First-principles data

Calculations on orthorhombic SnPtSe$_{4}$ (space group Imma) with DFT (r2SCAN) yield a heat of formation of -0.5 eV/atom. Calculations on tetragonal HfPt (space group P4/nmm) with DFT (PBEsol) yield a computed electronic band gap of 0.0 eV. Calculations on rhombohedral LaRhH$_{6}$ (space group R$\bar{3}$m) with DFT (r2SCAN) yield a C$_{13}$ of 38.85 GPa, a C$_{33}$ of 110.8 GPa, a C$_{44}$ of 39.23 GPa, a ν$_{VRH}$ of 0.237, a polycrystalline longitudinal elastic wave velocity v$_{l}$ of 4.844 km/s and a polycrystalline transverse sound velocity of 2.844 km/s. Calculations on orthorhombic In$_{5}$PAs$_{3}$Sb (space group Imm2) with DFT (r2SCAN) (remark: without LO-TO splitting) yield a maximum zone-center phonon frequency (no LO-TO splitting) of 297 1/cm. Calculations on cubic ScNi$_{5}$ (space group F$\bar{4}$3m) (+1.6% biaxial strain in the (111) plane) with HISS yield a computed electronic band gap of 0.0 eV. Calculations on tetragonal Cd$_{2}$ZnSe$_{3}$ (space group I$\bar{4}$m2) (at 1.5 GPa) with DFT (PBEsol) yield an average volume per atom of 26 Å^3/atom. With DFT (PBEsol), we obtain for orthorhombic In$_{3}$Al$_{2}$P$_{4}$N (space group Imm2) (remark: doubtful) a static dielectric constant ε$_{0}$ of 14. Calculations on trigonal Hg$_{2}$ZnSSe$_{2}$ (space group P3m1) with DFT (PBEsol) yield an average volume per atom of 25 Å^3/atom. Calculations on Cd₂Zn₂STeSe₂ (space group Amm2, #38) with hybrid DFT (HSE06) yield a volumetric mass density of 5.265 g cm⁻³, a mean distance to the closest neighbouring atom of 2.505 Å, a length of lattice vector a of 4.199 Å, a lattice constant b of 8.412 Å, a lattice parameter c of 12.02 Å and an average nearest-neighbor distance around Te (CN = 4) of 2.694 Å. With DFT (LDA), we obtain for Sr2Y2LiAgSe6 (space group Amm2) (remark: doubtful: it includes the strain energy of another functional's geometry) a heat of formation of -1.7 eV/atom. Calculations on monoclinic Zn$_{5}$NiV$_{4}$O$_{16}$ (space group C2/m) with DFT (r2SCAN) yield an average volume per atom of 11 Å^3/atom. With HISS, we obtain for CaSnS3 (space group Pnma) a computed electronic band gap of 1.8 eV. Experimentally, CaSnS3 (orthorhombic, Pnma) has a band gap of 1.72 eV (film). With PET-MAD-S 1.6 (machine-learned potential), we obtain for hexagonal Cu$_{3}$Sn (space group P6$_{3}$/mmc) (+3% biaxial strain in the (11-20) plane, other dimensions held) (remark: without LO-TO splitting) a maximum zone-center phonon frequency (no LO-TO splitting) of 183 1/cm. Calculations on V3Nb3Pt2 (space group Pmm2) with DFT (r2SCAN) yield an average volume per atom of 16 Å^3/atom. With DD-r²SCANH, we obtain for orthorhombic YAgSe$_{2}$ (space group P2$_{1}$2$_{1}$2$_{1}$) a computed electronic band gap of 2.3 eV. Calculations on monoclinic SrGaTaO$_{5}$ (space group C2/c) with TM yield a heat of formation of -2.7 eV/atom. With mBJ, we obtain for tetragonal CsRbS (space group P4$_{2}$/mmc) a hole effective mass (harmonic mean over directions) of 2.829 mₑ. Calculations on PtAu (space group R-3m) with DFT (LDA) yield an electronic density of states near the Fermi level (within about 0.4 eV) of 0.702 states/eV per atom. With PET-OMat-S (machine-learned potential), we obtain for rhombohedral BaCaCuIn (space group R3m) a bulk modulus of 19 GPa. With r²SCAN+rVV10, we obtain for trigonal Zr$_{3}$S$_{2}$Se$_{4}$ (space group P3m1) an average volume per atom of 25 Å^3/atom. Calculations on rhombohedral Cs$_{3}$K$_{2}$AgSb$_{2}$ (space group R$\bar{3}$m) (-3% biaxial strain in the (0001) plane) with DFT (r2SCAN) yield an E$_{strained}$ − E$_{unstrained}$ of 10.03 meV atom⁻¹ and an average of the two in-plane principal stresses (tension taken as positive) of -1.357 GPa. With DD-r²SCANH, we obtain for monoclinic Ba$_{2}$Y$_{2}$O$_{5}$ (space group C2/m) a computed E$_{g}$ (direct) of 5.396 eV. Calculations on trigonal Ca$_{3}$SrNb$_{2}$O$_{9}$ (space group P$\bar{3}$m1) with DFT (r2SCAN) yield an average volume per atom of 15 Å^3/atom. With AM05, we obtain for Sr2BaAl (space group P4mm) an electronic density of states near the Fermi level (within about 0.2 eV) of 0.901 states/eV per atom and an average Fermi velocity of 2.923 10⁵ m/s. With DFT (PBEsol), we obtain for orthorhombic Ni$_{2}$Sn (space group Pmmn) an electronic density of states near the Fermi level (within about 0.2 eV) of 0.484 states/eV per atom, a ħω_p (directional average) of 4.091 eV and a product of resistivity and electron mean free path, averaged over directions of 13.95 10⁻¹⁶ Ω m². Calculations on trigonal GeTe (space group P3m1) with DFT (r2SCAN) yield a computed electronic band gap of 0.0 eV. Measurements on GeTe (amorphous) find an optical gap of 0.5 eV (300 K, photon energy where absorption coefficient is 100 cm-1, optical absorption). With PBEsol0, we obtain for rhombohedral In$_{3}$Al$_{2}$P$_{2}$Sb$_{3}$ (space group R3m) (-3% biaxial strain in the (0001) plane) a computed electronic band gap of 1.0 eV. With AM05, we obtain for tetragonal CaWO$_{4}$ (space group I4$_{1}$/a) (+2% uniaxial strain along [001]) a computed E$_{g}$ (direct) of 3.988 eV. With DFT (r2SCAN), we obtain for α-Sn (at 0.5 GPa) an electronic density of states near the Fermi level (within about 0.2 eV) of 0.027 states/eV per atom. With PET-OMat-S (machine-learned potential), we obtain for rhombohedral Co$_{2}$NiIn$_{2}$ (space group R3m) a lowest zone-centre optic mode frequency (negative when imaginary) of 111.4 1/cm. Calculations on cubic V$_{2}$MoIr (space group Fm$\bar{3}$m) with DFT (r2SCAN) yield an average volume per atom of 14 Å^3/atom. With PBEsol+DMFT, we obtain for cubic TiPtSi (space group F$\bar{4}$3m) a largest persistent d-electron local moment in the paramagnet of 0.055 μ_B and a largest unscreened (instantaneous) d-shell local moment of 1.573 μ_B.